First-principles data

C₁₄H₂₆CdN₂O₁₂ (P1̄) / r²SCAN+rVV10 shifted to the HSE06 gap / onset of direct absorption at 1 per μm 4.18 eV / calculated onset above band gap 0.00 eV / onset of direct absorption at 10 per μm 4.53 eV / direct absorption at 589 nm 0.00 per μm / efficiency of an ideal solar cell 0.5 μm thick by direct absorption 0.0 %
LiTlSnBr₄ (P2₁/m) / r²SCAN+rVV10 / volume 29.9 Å³/atom